Simulation summary

crystal	system	method	remark	result
bare Ru(0001) surface	reaction [C4H6O]H* + RuO4 → [C4H6O]ORuO2(OH)* at a full inhibitor layer of butanal (bound by butanal → C4H7O* + ½ H2; 3.8 per nm²), lateral cell area: 1.57 nm²	optB88-vdW//r2SCAN+rVV10	not checked against measurements	energy of the adsorbed products relative to the separated reactants -2.12 eV
the reaction Al(CH3)2* + MoO2Br2* → Al(CH3)2Br* + MoO2Br* on Mo(111)	-	RPBE//rev-vdW-DF2	this method puts whole depositions too far uphill	ΔE of reaction with adsorbates at infinite separation -0.47 eV